Q: What does r2SCAN+U give for Ba3Fe3NbSi2O14 [P321]?
A: The compression modulus is 91 GPa.

Q: What does DFT (r2SCAN) give for MgHfAgB3 [P-3m1]?
A: The atomic volume is 12.0 Å³/atom.

Q: What does r2SCAN+U give for Ni(ClO3)2 [P21/c]?
A: The net magnetization is 0.22 Bohr magnetons per atom.

Task: estimate the TASK result for ordered Hg0.5Cd0.5I2 [#115].
Answer: calculated VBM–CBM gap 2.53 eV